Simulation summary

Task: estimate the PBEsol on r²SCAN geometries result for substitutional Ti on the Hf site (TiHf) in cubic hafnium(IV) carbide (HfC) (Fm3̄m, no. 225) (remark: not checked against measurements).
Answer: solution energy (against bulk Ti and bulk Hf) 0.56 eV

Q: What does PBEsol on r²SCAN geometries give for substitutional Zr on the Ti site (ZrTi) in tetragonal Ti₂CN (I4₁/amd, no. 141) (atomically ordered alloy) (remark: not checked against measurements)?
A: The solution energy (against bulk Zr and bulk Ti) is 0.61 eV.